Calculated properties

DFT (PBEsol) gives triclinic LiSrCuCl3F3 in P1, no. 1 (remark: not the ground state; doubtful: the cell and its end members may not have kept one structure) a mixing enthalpy with respect to P312 LiSrCuF6 and P312 LiSrCuCl6 of -1.072 meV/atom.